Q: What does r2SCAN+D3(BJ) give for InGa3Te3S (P3m1) (at 0.5 GPa)?
A: The lattice parameter a is 4.013 Å, the c is 16.58 Å, the ρ is 5.306 g cm⁻³, the average distance from each atom to its closest neighbor is 2.561 Å, the shortest In–neighbor distance in the first coordination shell is 2.555 Å and the longest In–neighbour distance in the first coordination sphere is 2.608 Å.